First-principles data

crystal & space group & method & remark & result \\
\hline
B2BaCaO6Sr & Cm, no. 8 & r2SCAN+D4 & doubtful & hole mass (harmonic mean over directions) 1.784 m_e \\
LiORb5STe & P4mm, no. 99 & mBEEF & doubtful & hole mass (harmonic mean over directions) 2.388 m_e \\
AgAu5NbS8Ta & P-4m2, no. 115 & r²SCAN & - & hole mass (harmonic mean over directions) 0.531 m_e; highest zone-centre vibration of the computed cell 385.4 cm⁻¹; energy of mixing from Ag6TaNbS8 and Au6TaNbS8 in the P-4m2 structure 1.85 meV/atom \\
BiCa2LaO6 & C2/m, no. 12 & MGGAC & - & hole mass (harmonic mean over directions) 1.674 m_e \\
BaCuO4 & P-1, no. 2 & GGA-PBEsol & doubtful & hole mass (harmonic mean over directions) 2.696 m_e \\
AlGa5P4Sb2 & Pmm2, no. 25 & MS1 & - & hole mass (harmonic mean over directions) 0.241 m_e \\
Hf2CN4 & P-3m1 & GGA-PBEsol & - & hole mass (harmonic mean over directions) 1.323 m_e; shear modulus (Hill average) 32.58 GPa; Young's modulus (Hill average) 92.08 GPa; elastic constant C11 232.8 GPa; elastic constant C12 163.7 GPa \\
Br2ClF4INa4 & Amm2, no. 38 & r2SCAN+SOC & - & hole mass (harmonic mean over directions) 2.109 m_e \\
AlAs5Ga5P & P3m1, no. 156 & HLE17 & - & hole mass (harmonic mean over directions) 0.165 m_e \\
AsBiO6Sc2 & R3m, no. 160 & r2SCAN+D3(BJ) & - & hole mass (harmonic mean over directions) 1.807 m_e \\
CsGeS2Te & P1, no. 1 & r2SCAN+SOC & doubtful & hole mass (harmonic mean over directions) 1.108 m_e \\
AgAuCs2S4Ti & C222, no. 21 & r²SCAN & - & hole mass (harmonic mean over directions) 0.762 m_e; highest zone-centre vibration of the computed cell 403.7 cm⁻¹; energy of mixing from Cs2Ag2TiS4 and Cs2Au2TiS4 in the C222 structure 1.039 meV/atom \\